Calculations on Tm_Cd in trigonal MgCdSe2 (No. 156) (in the growth that favours it most) with r²SCAN+rVV10 with HSE06 band edges yield a formation energy (EF = Eg/2) of 0.53 eV.